Calculations on PbRu3O8 (C2/m) (-3% uniaxial strain along [001], other dimensions held) with WC yield a density of states within about 0.4 eV of the Fermi energy of 0.563 states/eV per atom.
With r2SCAN, we obtain for titanium nickel germanide (Ti6Ni16Ge7) (Fm-3m) ((110) plane strained biaxially by +3.6%, remaining dimensions unchanged) a density of states within about 0.4 eV of the Fermi energy of 0.709 states/eV per atom.
Calculations on AuCuSn2 intermetallic (P-3m1) ((0001) plane strained biaxially by +3%, remaining dimensions unchanged) with PBEsol yield a density of states within about 0.4 eV of the Fermi energy of 0.354 states/eV per atom, a strain energy of 20.45 meV/atom and an average in-plane stress (tensile positive) of 5.246 GPa.
Calculations on tin arsenide (Sn3As4) (P6_3/m) with LDA yield a density of states within about 0.4 eV of the Fermi energy of 0.284 states/eV per atom.